{"compound": "tetragonal KNaCdSe₂", "space_group": "I4̄m2, no. 119", "system": "keeping the KNaCdTe₂ lattice", "method": "DD-r²SCANH+SOC", "computed minimum direct energy gap [eV]": 2.530}
{"compound": "R-niobium pentoxide", "system": "[010], [001] shear strain component = +1.8%", "method": "DFT-PBEsol", "computed minimum direct energy gap [eV]": 2.899, "lab value": "unstrained Nb2O5 (orthorhombic, Pbam): band gap = 3.5 eV"}